First-principles data

When SiBrI2 adsorbed on Sc/Si-terminated ScSi(010) (axes c < a < b) is calculated with rev-vdW-DF2 (remark: some starts fell apart, so it may be short-lived), the d_min(Si–Sc), adsorbate Si to surface Sc is 2.71 Å, the d_min(I–Sc), adsorbate I to surface Sc is 2.92 Å, the d_Br–Si of the adsorbed species is 2.31 Å and the d_max(Si-I) within the adsorbate is 2.81 Å.